Q: What does r2SCAN with semicore states give for a Ga atom (bonded to 4 O at 1.82 to 1.86 Å) in amorphous indium-gallium oxide (2:1 In:Ga) (non-defective cell, melt-quench realization 8) (remark: such values missed their lab check; a learned potential made the glass)?
A: The ⁷¹Ga C_Q is 17.3 MHz.

Task: estimate the r2SCAN with semicore states result for a Ga atom (bonded to 4 O at 1.82 to 1.91 Å) (the lower in coupling of 2 such) in amorphous gallium-zinc oxide (2:1 Ga:Zn) (non-defective cell, melt-quench realization 8) (remark: such values missed their lab check; a learned potential made the glass).
Answer: ⁷¹Ga C_Q 16.5 MHz

Q: What does r2SCAN give for a Ga atom (neighbours O at 1.81, 1.86, 1.87 and 1.88 Å; nearest metal Ga at 3.06 Å; 2.45 Å from the defect) at interstitial H (charge +1; as a hydroxyl; nearest metals Ga at 2.5 Å, Zn at 2.6 Å, Ga at 2.7 Å, In at 2.7 Å and In at 2.8 Å) in amorphous In-Ga-Zn oxide (In:Ga:Zn = 1:1:2) (remark: such values missed their lab check; a learned potential made the glass; includes a lasting rearrangement of the glass)?
A: The ⁷¹Ga C_Q is -11.4 MHz and the EFG asymmetry parameter η is 0.69.

Q: What does HSE06 on r2SCAN geometries give for a Ga atom (bonded to 4 O; 3.97 Å from the defect) at an O vacancy (charge 0; the missing O was bonded to 1 Ga and 2 Zn; nearest metals Zn at 1.3 Å, Ga at 1.6 Å, Zn at 2.2 Å, Zn at 3.4 Å and Ga at 3.4 Å) in amorphous gallium-zinc oxide (1:2 Ga:Zn) (remark: such values missed their lab check; a learned potential made the glass)?
A: The ⁷¹Ga C_Q is 11.8 MHz.